Simulation summary

Q: What does DD-r2SCAN give for Rh on Si's site in beta-Si3N4 [P63/m] (net spin 1 μB at charge 0 and 2 μB at charge -1) (remark: such barriers missed their lab check, and real ones can be far lower)?
A: The activation barrier for capture of a hole at charge -1, Marcus model is 1.02 eV.